Calculated properties

Crystal  Case  Method  Remark  Gibbs energy rise at 25 °C (between the two points that set ωB97M-V's barrier) [kJ/mol]
aqueous cleavage of the Si-C bond of SiF-CH2 at a corner of the cage Si4(CH2)6, whose other corners bear H (a cluster model of SiC) by HF2⁻  3 further explicit waters, etchant at 1 mol/L, associative path  B3LYP-D4/C-PCM  this method missed its lab check  185.8
water-induced In–As bond scission in aqueous In(OH)2(H2O)-AsH2 (a molecular model of InAs)  3 further explicit waters, in pure water, hydrolysis  B3LYP-D4/C-PCM  this method missed its lab check; the metal has fewer neighbors than in many solids, so may react far more easily than its film; the metal may hold too few waters; ωB97M-V's barriers on metals are below measured ones  93.0
aqueous Si(GeH3)3-GeH3 + F⁻ reaction (Si–Ge cleavage, SiGe cluster model)  3 further explicit waters, etchant at 1 mol/L, associative path  B3LYP-D4/C-PCM  this method missed its lab check; ωB97M-V's barriers for Ge and SiGe are far above those from measured etch rates  127.6
the aqueous cleavage of the Ti-N bond of Ti(OH)3-NHTi(OH)3 (a cluster model of the oxidised surface of a nitride of Ti) by NH2OH (by its O)  3 further explicit waters, etchant at 1 mol/L, a path on which the metal first binds the new group  B3LYP-D4/C-PCM  this method missed its lab check; rough, as its top isn't a saddle; the metal has fewer neighbors than in many solids, so may react far more easily than its film; the metal may hold too few waters; ωB97M-V's barriers on metals are below measured ones; forms with a further bridge, which can be much lower, were left out  36.6
reaction Si(OH)3-OTi(OH)3 + H2O assisted by H3PO4 (aqueous Si–O cleavage, Ti silicate cluster model)  3 further explicit waters, etchant at 1 mol/L, associative path  B3LYP-D4/C-PCM  this method missed its lab check; the metal has fewer neighbors than in many solids, so may react far more easily than its film; the metal may hold too few waters; forms with a further bridge, which can be much lower, were left out  77.7
Ga-P bond breaking by OH⁻(aq) in GaP modeled as a Ga(OH)2(H2O)-PH2 cluster  3 further explicit waters, etchant at 1 mol/L, hydrolysis  B3LYP-D4/C-PCM  this method missed its lab check; the metal has fewer neighbors than in many solids, so may react far more easily than its film; the metal may hold too few waters; ωB97M-V's barriers on metals are below measured ones  104.7
aqueous cleavage of the Ti-N bond of Ti(NH2)3-NHTi(NH2)3 (a cluster model of a nitrogen-rich nitride of Ti) by acid hydrolysis with H3O⁺  3 further explicit waters, etchant at 1 mol/L, hydrolysis  B3LYP-D4/C-PCM  this method missed its lab check; the metal has fewer neighbors than in many solids, so may react far more easily than its film; the metal may hold too few waters; ωB97M-V's barriers on metals are below measured ones; forms with a further bridge, which can be much lower, were left out  32.1
Ge–S bond cleavage in GeH2(OH)-SGeH3 (a cluster model of GeS2) by HCl in aqueous solution  3 further explicit waters, etchant at 1 mol/L, its parts already together, direct path with no adduct  B3LYP-D4/C-PCM  this method missed its lab check  61.6